{"formula": "Ni(CH3CH(CH3)NCHCHNC(CH3)CH3)(iPr-dad) adsorbed on Ni/Si-terminated NiSi(111) precovered with 13.0 Si per nm²", "case": "1.54 nm² cell, iPr-dad: 1,4-diisopropyl-1,4-diazabutadiene", "xc": "rev-vdW-DF2", "remark": "the surface itself rearranges; the search may have missed a lower arrangement of the layer", "shortest bond from adsorbate Ni to surface Si [Å]": 2.30, "shortest bond from adsorbate N to surface Si [Å]": 1.76, "shortest bond from adsorbate C to surface Si [Å]": 1.98, "longest C-C bond length within the adsorbate [Å]": 1.53, "longest C-N bond length within the adsorbate [Å]": 1.50, "Ni-C bond length within the adsorbate [Å]": 2.21}